According to DFT (PBEsol), the band of the in-plane vibration of H bonded to three Ru (mixed with the up-and-down vibration of H bonded to three Ru; the higher in wavenumber of 2 such; one mode per cell) at the reacting site after the step C5H5* → C5H4* + H* (earlier: Cp is adsorbed alone) on adsorbate-free Ru(0001) (slab model with a cell area of 1.0 nm²) (remark: not checked against measurements; the product may have lower forms) has an infrared intensity I⊥ (per cell, field perpendicular to the surface plane) of 0.3 km/mol.
At the r2SCAN on HSE06 geometries level, a substitutional Cr impurity at the Ti site (Cr(Ti)) in antiferrodistortive TiSrO3 (charge +1, spin 1/2, about C1 symmetry, nucleus: O with 1 Ti at 1.83 Å, 1 Cr at 2.11 Å and 4 Sr at 2.70 to 2.77 Å, 2.11 Å from the atom with the most spin) (remark: some of the distortion may be the host's own; in a test radical the isotropic part was over 25% off the all-electron value) shows an isotropic part of the ¹⁷O hyperfine tensor of -2.88 MHz and a ¹⁷O anisotropic hfi parameter (A∥ − a)/2 of -1.58 MHz.
At the r2SCAN+rVV10 level, a surface As atom (bonded to 3 Ga, and to Ti of the adsorbate; 0.4 Å below the adsorbate-free surface's top heavy atom) beside intact adsorbed TiCl4 on clean (110)-oriented GaAs surface (surface coverage 0.74 nm⁻²) shows a d_min(As–Ga) of 2.46 Å, a maximum As–Ga bond length of 2.53 Å and an As–Ti bond length to the adsorbate of 2.40 Å.
According to r2SCAN+rVV10//rev-vdW-DF2, the decomposition of Si2H6* to SiH3SiH2* + H* over silicon-terminated NiSi2(111) with preadsorbed chlorine (9.5 atoms/nm²) (periodic surface cell of 1.15 square nanometres) (remark: the same calculation in rev-vdW-DF2 missed its lab check on clean surfaces' barriers; the surface itself rearranges; the layer rearranges into a higher form than its reference, and a lower one may exist; it binds differently on the clean surface) has a transition-state destabilization relative to the clean surface, both energies referenced to the gas (positive = less stable) of 1.16 eV.
According to DD-r2SCAN, the Si–Mg complex (Si(C)–Mg(Si)) in 4H-SiC (P6_3mc) (Si at the h site, C at the k site, total moment 1 μB for q = +1 and 0 μB for q = 0, metastable geometry for q = 0) (remark: it has rearranged away from the named sites; one charge is never the lowest (negative U); such values missed their lab check) has a vertical photoluminescence energy for electron capture at charge +1 of 1.77 eV, a vertical photoionization energy for electron emission from charge state 0 of 3.04 eV, a vertical emission energy for radiative hole capture at charge state 0 of 0.47 eV and a vertical optical ionization energy, hole to the valence band, initial charge state +1 of 1.73 eV.
At the hybrid DFT (HSE06) level, a substitutional Er impurity at the Al site (Er(Al)) in ordered In0.75Al0.25As (P-43m) (ordered alloy) shows a stable dopant charge state q (the only one) of 0.00 e.
At the DFT (r2SCAN) level, an extra Ge atom in amorphous SiOₓ with x = 1.5 (defect charge +1, energetically preferred site of each cell, arithmetic mean over cells) (remark: this method missed its lab check; the glass is a bond-switching model; charge or spin leaves the guest in some cells) shows a dNN of Ge of 2.22 Å.
According to r2SCAN with semicore states, a Zn atom (bonded to 5 O at 1.90 to 2.37 Å) in amorphous In-Ga-Zn-O (In:Ga:Zn = 2:3:1) (sample 3, generated by quenching, no defect introduced) (remark: such values missed their lab check; a learned potential made the glass) has a ⁶⁷Zn quadrupolar coupling constant C_Q of -24.5 MHz.
At the r2SCAN+rVV10 level, a free-standing rutile (P42/mnm) SnO2(100) slab with 6 cation layers (2×1 periodicity, each surface with 1 × (3 O swapped for 2 N) per 30 Å² cell) (remark: not checked against measurements) shows a surface energy γ (mean of both faces, relative to the crystal and free NH3 and H2O at 0 K) of 3.87 J/m2, a relative energy with respect to bulk rutile (P42/mnm) and isolated NH3 and H2O molecules at 0 K of 1222.8 meV per cation, a reaction energy per 3 O replaced by 2 N in the bare film, consuming NH3 and releasing H2O (negative if favorable) of 4.147 eV, a size of the vacuum-level shift from one face to the other of 0.00 eV and a Δ(E_vac − E_VBM) relative to the bare film (bulk VBM, mean of the two faces) of -1.42 eV.
According to DD-PBE0 on HSE06 geometries, the Sn–Ag complex (Sn(Zn)–Ag(Zn)) in wurtzite ZnO (charge +2, spin 1/2, about C1 symmetry, nucleus: Zn with 4 O at 1.96 to 1.98 Å, 3.47 Å from the atom with the most spin) has a spin density integrated over the atom's Voronoi cell of 0.005 electrons.
At the DFT (LDA) level, perovskite SrZrO3 with 2 Sc for Zr and 1 O vacancy in 8 formula units (lowest arrangement found, stress-free, space group Pm) (remark: not checked against measurements) shows a calculated energy band gap of 3.17 eV.
At the HSE06 on r2SCAN geometries level, an O atom (bonded to 3 Ga; 2.66 Å from the defect) at an O vacancy (charge 0; the missing O was bonded to 3 Ga; nearest metals Ga at 1.7 Å, Ga at 1.7 Å, Ga at 2.1 Å, Ga at 3.1 Å and Ga at 3.2 Å) in a-Ga2O3 (remark: such values missed their lab check; a learned potential made the glass; the sign means little, as η is near 1) shows a ¹⁷O NMR quadrupolar coupling parameter C_Q of 4.92 MHz.
At the PBEsol on HSE06 geometries level, the N–Ga complex (N(O)–Ga(Zr)) in m-ZrO2 (charge +1, spin 1/2, on the O site with 3 Zr at a mean 2.09 Å, about C1 symmetry, nucleus: Zr with 6 O at 2.03 to 2.30 Å and 1 N at 2.23 Å, 2.23 Å from the atom with the most spin) (remark: this charge is never the stable one) shows a ⁹¹Zr nuclear quadrupole coupling constant (NQCC) of -52.0 MHz and a spin density integrated over the atom's Voronoi cell of -0.009 electrons.
At the DFT (r2SCAN) level, vacancy-assisted Be migration in Mo3Si (Pm-3n) (Mo sublattice, paired with V_Mo, rich limits at the elemental references or the onset of spontaneous vacancy formation, other compounds not considered) (remark: this method missed its lab check; an upper bound; diffusion in real samples may be far faster) shows a diffusion activation energy at the equilibrium vacancy concentration under Mo-rich conditions of 3.68 eV and a diffusion activation energy at the equilibrium vacancy concentration under Si-rich conditions of 3.24 eV.
At the DFT (r2SCAN) level, an In atom (bonded to 6 O; 3.59 Å from the defect) at an O vacancy holding one H (charge +1; as H on metal; the missing O was bonded to 1 In and 2 Ga; nearest metals Ga at 1.8 Å, Ga at 1.9 Å, In at 2.1 Å, Ga at 3.0 Å and Ga at 3.3 Å) in amorphous In-Ga mixed oxide with a molar In-to-Ga ratio of 1:2 (remark: such values missed their lab check, which had only other elements; a learned potential made the glass) shows a C_Q(¹¹⁵In) of -220 MHz and a quadrupolar asymmetry of 0.55.
According to ωB97M-V//r2SCAN+rVV10, amorphous Al2O3 with 7.2 F per nm², with adsorbed WCl5 (undissociated, 0.90 molecules/nm²) (remark: not checked against measurements; partly dissociated, with a bond stretched by over 18%; one small patch, and a learned potential made the glass; the surface is metastable, as it has a lower form; a bond of the surface opens) has an adsorption energy (negative if bound) of -2.29 eV.
According to hybrid DFT (HSE06), an Al vacancy near the interface of Si3N4 on the polar faces of Al0.25Ga0.75N (3.2 Å into the Al0.25Ga0.75N from interface 1, the metal face, (0001), of Al0.25Ga0.75N against Si3N4, at a site bonded to 4 N) (remark: one site in one model; the defect moves or rebonds away from this site; a broken-symmetry spin state; this method missed its lab check) has an effective correlation energy U (negative for negative-U behavior), charge state 0 of 0.52 eV.
According to DFT (PBEsol), an isolated Bi atom adsorbed on the basal plane of single-layer 1T-PtSe2 (remark: the same calculation in r2SCAN+rVV10 missed its lab check on metal adatoms; a closer site of lower spin may have been missed) has an adsorption energy referenced to the isolated gas-phase atom (negative if bound) of -0.874 eV.
According to RPBE//rev-vdW-DF2, the reaction Ti(N(CH3)2)2Cl2* → Ti(N(CH3)2)2Cl* + Cl* on Al-terminated γ-TiAl(110) precovered with 7.3 CH3 per nm² (periodic surface cell of 1.37 square nanometres) (remark: the surface itself rearranges; the layer rearranges into a lower form than its reference; an adsorbed state may be short-lived; the barrier may be far too high, as the path may not begin at the reactant's lowest pose; counts from the reactant's rearranged layer; the reactant is unbound in this method, so this means little) has an activation energy from the adsorbed reactant of 1.43 eV.
At the TASK on r2SCAN geometries level, InAlP2:Cd (P-4m2, [Cd] = 6.8×10²⁰ cm⁻³, 6.25% of Al sites) (ordered alloy, neutral dopants in a periodic supercell, undoped r2SCAN lattice parameters, without SOC) (remark: the same calculation in HSE06 missed its lab check) shows an optical mass of the pristine host at the same hole density with compensating jellium of 0.651 m0 and an unscreened plasma frequency ħω_p (undoped host, same hole density, compensating jellium) of 1.20 eV.
According to LAK on r2SCAN geometries, an O atom (bonded to 4 Zn; 3.97 Å from the defect) at interstitial H (charge -1; as a hydroxyl; nearest metals Zn at 2.3 Å, Zn at 2.5 Å, Zn at 2.8 Å, Zn at 3.0 Å and Zn at 3.4 Å) in amorphous Ga-Zn mixed oxide with a molar Ga-to-Zn ratio of 1:5 (remark: such values missed their lab check; a learned potential made the glass; metals trap two of the electrons, and in HSE06 such forms are almost never as stable as charge +1; includes a lasting rearrangement of the glass) has a ¹⁷O NMR quadrupolar coupling parameter C_Q of 1.77 MHz.
At the transition-state theory on RPBE//r2SCAN+rVV10 level, the reaction O-H* + O-Ge(OH)3* → (O)2Ge(OH)2* + H2O (condensation; following O-H* + GeCl4 → O-GeCl3* + HCl and then O-GeCl3* + H2O → O-GeCl2(OH)* + HCl and then O-GeCl2(OH)* + H2O → O-GeCl(OH)2* + HCl and then O-GeCl(OH)2* + H2O → O-Ge(OH)3* + HCl; the grafted Ge is bonded to one O of the surface) on a-SiO2 (4.1 OH/nm²) (computational cell spanning 1.45 nm^2) (remark: not checked against measurements; one patch of a glass that a learned potential made) shows a log₁₀ k at 100 °C (barrier crossing, k in s⁻¹) of 6.3, a log₁₀ k at 200 °C (barrier crossing, k in s⁻¹) of 7.4, a log₁₀ k at 300 °C (barrier crossing, k in s⁻¹) of 8.2 and a log₁₀ k at 400 °C (barrier crossing, k in s⁻¹) of 8.7.
At the r2SCAN+rVV10 level, Zn0.67Mg0.33O (wurtzite), Si content 4.17% of cation sites, compensating cation vacancies 4.17% of cation sites (zero stress, one Zn28Mg16Si2O48 SQS supercell, best unconstrained minimum-energy path found for switching 48 f.u.) shows a cell volume per cation at the saddle point of 23.47 Å3, a ratio of lattice constants c/a at the transition state of 1.570 and a calculated energy band gap (at the transition state) of 1.84 eV.
According to harmonic transition-state theory on RPBE//rev-vdW-DF2, the reaction Si(CH3)3(OCH(CH2N(CH3)2)(CH3))* → Si(CH3)2(OCH(CH2N(CH3)2)(CH3))* + CH3* on Ni(111) has a log10 kb (s⁻¹ per site, unit coverages) at 300 °C of -4.2 and a common logarithm of the reaction probability per molecule striking the surface from the gas at 300 °C of -31.3.